Simulation summary

We ran PBE on K5Te3 (space group I4/mcm) and found that its formation energy per atom is -0.90 eV per atom.